Simulation summary

Within r2SCAN, TiVO4 (space group I-4m2) (started as F222) (remark: doubtful: it includes the strain energy of another functional's geometry) is found to have an energy relative to the Pmc21 phase of -9.12 meV/atom.